DFT results

formula & functional & remark & result \\
\hline
Nb adatom on free-standing 1H-MoTe2 monolayer with a Mo monovacancy & r2SCAN+rVV10 & not checked against measurements; a trap on the path costs more to leave; leaving the opening costs more & cross-layer diffusion barrier starting at the landing site 0.35 eV \\
single F atom on a pristine freestanding 1H-MoS2 monolayer & HSE06-D3(BJ) on r2SCAN+rVV10 geometries & r2SCAN+rVV10 missed the one such barrier measured; bonds of the sheet break open; the atom probably desorbs more easily than it passes; partly strain, at r2SCAN+rVV10's lattice constant & barrier height for translocation through the sheet starting from where it lands 3.33 eV \\
one Cd atom on suspended graphene with a V2 defect whose 4 dangling-bond atoms are exchanged alternately for N and O & RPBE on r2SCAN+rVV10 geometries & not checked against measurements & cross-layer diffusion barrier starting at the landing site 1.53 eV \\
single Sc atom on Se-deficient freestanding monolayer 1T-HfSe2, with a closest pair of Se atoms removed from the top and bottom surfaces & r2SCAN+rVV10 & not checked against measurements; may not be converged; the empty opening is metastable & cross-layer diffusion barrier starting at the landing site 1.40 eV \\
single Nb atom on S-deficient freestanding monolayer 1T-HfS2, with a closest pair of S atoms removed from the top and bottom surfaces & RPBE on r2SCAN+rVV10 geometries & not checked against measurements & cross-layer diffusion barrier starting at the landing site 2.11 eV \\
isolated Re atom on substrate-free 1H-MoTe2 single layer with a through-thickness Te divacancy, one Te atom missing from each face at the same lateral site & r2SCAN+rVV10 & not checked against measurements; the path didn't fully converge; may not be converged; leaving the opening costs more & cross-layer diffusion barrier starting at the landing site 0.46 eV \\
one H atom on free-standing monolayer 1H-WSe2 with one Se vacancy in the upper face & RPBE-D3(0) on r2SCAN+rVV10 geometries & r2SCAN+rVV10 missed the one such barrier measured; the highest hop lies on one face, not in the crossing; partly strain, at r2SCAN+rVV10's lattice constant & penetration barrier from the upper side, relative to the initially adsorbed state 2.33 eV; penetration barrier from the landing site, approaching from below 0.18 eV; energy of the membrane-crossing transition state relative to the separated atom and sheet -0.13 eV; energy at the penetration saddle point, ½ H2 reference 2.15 eV \\
one O atom on free-standing graphene with a six-atom hole (one ring) whose 6 rim atoms are replaced by O & HSE06-D3(BJ) on r2SCAN+rVV10 geometries & r2SCAN+rVV10 missed the one such barrier measured; the top is that of leaving the landing site, not of the opening itself; assumes that the spin changes freely; changing places with one of the sheet's atoms may be far easier; partly strain, at r2SCAN+rVV10's lattice constant & barrier height for translocation through the sheet starting from where it lands 3.20 eV \\
one Na atom on suspended single-layer 1H-MoSe2 with a vacancy cluster of one Mo plus its six nearest-neighbour Se atoms & HSE06+rVV10 on r2SCAN+rVV10 geometries & not checked against measurements; the empty opening is metastable; leaving the opening costs more & cross-layer diffusion barrier starting at the landing site 0.16 eV; penetration barrier through the sheet from the most stable site 0.29 eV \\
one H atom on free-standing graphene with a divacancy rebuilt as three pentagons and three heptagons & HSE06-D3(BJ) on r2SCAN+rVV10 geometries & r2SCAN+rVV10 missed the one such barrier measured; bonds of the sheet break open; partly strain, at r2SCAN+rVV10's lattice constant & barrier height for translocation through the sheet starting from where it lands 2.87 eV; energy of the membrane-crossing transition state relative to the separated atom and sheet 0.10 eV; energy at the penetration saddle point, ½ H2 reference 2.36 eV; transmission transition-state energy referenced to the adsorbed atom on the undefected layer 0.87 eV \\
single Pb atom on freestanding 1H-MoTe2 monolayer with one Te vacancy in the top Te layer & rev-vdW-DF2 on r2SCAN+rVV10 geometries & not checked against measurements; assumes that the spin changes freely & out-of-plane diffusion barrier across the sheet from the top side, from the landing site 4.10 eV; energy barrier for penetration through the sheet from below, measured from the landing site 1.83 eV \\
one Zr atom on free-standing monolayer 1T-ZrS2 with two S vacancies, one in each face and as close as they can be & RPBE on r2SCAN+rVV10 geometries & not checked against measurements; the empty opening is metastable; assumes that the spin changes freely & cross-layer diffusion barrier starting at the landing site 1.87 eV; penetration barrier through the sheet from the most stable site 2.50 eV \\
single Re atom on freestanding 1H-MoSe2 monolayer with one Se vacancy in the top Se layer & r2SCAN+rVV10 & not checked against measurements; the top is a crossing of two electronic states; from below, a trap on the path costs more to leave; assumes that the spin changes freely & out-of-plane diffusion barrier across the sheet from the top side, from the landing site 3.72 eV; energy barrier for penetration through the sheet from below, measured from the landing site 0.20 eV \\
Zr single atom on free-standing 1L h-BN with a four-atom vacancy cluster (one N plus three neighbours) terminated by 6 H, one per rim atom & rev-vdW-DF2 on r2SCAN+rVV10 geometries & not checked against measurements; assumes that the spin changes freely & cross-layer diffusion barrier starting at the landing site 0.80 eV \\
one Si atom on free-standing graphene with a single C vacancy whose 3 rim atoms are replaced by N & HSE06-D3(BJ) on r2SCAN+rVV10 geometries & r2SCAN+rVV10 missed the one such barrier measured; only between two bound sites, not for getting free; leaving the opening costs more; partly strain, at r2SCAN+rVV10's lattice constant & barrier height for translocation through the sheet starting from where it lands 3.14 eV \\
lone hafnium atom on a free-standing one-layer 1T-TiS2 membrane with one missing S atom in the top face & r2SCAN+rVV10 & not checked against measurements; the atom pulls one of the sheet's from its place; a trap on the path costs more to leave; from below, a trap on the path costs more to leave & out-of-plane diffusion barrier across the sheet from the top side, from the landing site 0.89 eV; energy barrier for penetration through the sheet from below, measured from the landing site 0.86 eV \\
one Pb atom on unsupported monolayer 1H-MoS2 with a 21.8° tilt boundary of pentagon-heptagon pairs, Mo-Mo bonded & RPBE on r2SCAN+rVV10 geometries & not checked against measurements & cross-layer diffusion barrier starting at the landing site 4.81 eV \\
one Cl atom on a suspended h-BN monolayer with a B-centred tetravacancy (the B and its three nearest neighbours removed) & HSE06-D3(BJ) on r2SCAN+rVV10 geometries & r2SCAN+rVV10 missed the one such barrier measured; bonds of the sheet break open; only between two bound sites, not for getting free; leaving the opening costs more; partly strain, at r2SCAN+rVV10's lattice constant & barrier height for translocation through the sheet starting from where it lands 0.83 eV \\
Br (one atom) on suspended Stone-Wales-defective graphene & HSE06-D3(BJ) on r2SCAN+rVV10 geometries & r2SCAN+rVV10 missed the one such barrier measured; bonds of the sheet break open; the atom probably desorbs more easily than it passes; partly strain, at r2SCAN+rVV10's lattice constant & barrier height for translocation through the sheet starting from where it lands 7.50 eV \\
isolated Hf atom on substrate-free single-layer h-BN with a 21.8° misorientation tilt boundary of pentagons and heptagons having homonuclear N-N bonds & r2SCAN+rVV10 & not checked against measurements; a trap on the path costs more to leave; from below, a trap on the path costs more to leave; the highest hop lies on one face, not in the crossing; assumes that the spin changes freely & out-of-plane diffusion barrier across the sheet from the top side, from the landing site 0.44 eV; energy barrier for penetration through the sheet from below, measured from the landing site 0.51 eV \\
one Cs atom on free-standing monolayer 1H-WS2 with O in place of one S of the upper face & HSE06+rVV10 on r2SCAN+rVV10 geometries & not checked against measurements & out-of-plane diffusion barrier across the sheet from the top side, from the landing site 13.96 eV; energy barrier for penetration through the sheet from below, measured from the landing site 13.46 eV \\
one Ca atom on unsupported monolayer 1H-MoS2 with a 21.8° tilt boundary of pentagon-heptagon pairs, Mo-Mo bonded & HSE06+rVV10 on r2SCAN+rVV10 geometries & not checked against measurements; the saddle is unconfirmed & cross-layer diffusion barrier starting at the landing site 5.20 eV \\
one Br guest atom on free-standing monolayer 1H-MoS2 in which one S of the top face is swapped for O & rev-vdW-DF2 on r2SCAN+rVV10 geometries & r2SCAN+rVV10 missed the one such barrier measured; bonds of the sheet break open; new bonds form within the sheet; the atom probably desorbs more easily than it passes; partly strain, at r2SCAN+rVV10's lattice constant & penetration barrier from the upper side, relative to the initially adsorbed state 8.00 eV; penetration barrier from the landing site, approaching from below 8.13 eV \\